bare Pt(111), surface Pt atom (bonded to 2 H and 9 Pt; 0.1 Å above the adsorbate-free surface's top heavy atom) beside the adsorbed product of the step H2 → H* + H* (H2 dissociates at a bond to H), coverage 0.94 per nm² / RPBE ΔSCF on r²SCAN+rVV10 geometries (remark: the program warned about the relaxation's electronic state; the product may have lower forms) / core-level Pt 4f7/2 binding energy (from the Fermi level, calibrated to one measured line): 70.96 eV / core-level Pt 4f7/2 binding-energy shift (relative to the substrate's own line): -0.10 eV